Computed values

Formula	Space group	Functional	Incompressibility [GPa]
AlFe4GeO8	P213	r2SCAN meta-GGA	198